First-principles data

When Fd-3m MgAl2O4(100) on Fm-3m Au(100) is calculated with r2SCAN+rVV10 (remark: an idealized interface; this method failed its lab check), the relaxed-ion interfacial 1/C is -1.5 m²/F and the relaxed-ion interfacial contribution to the equivalent oxide thickness is -0.5 angstrom.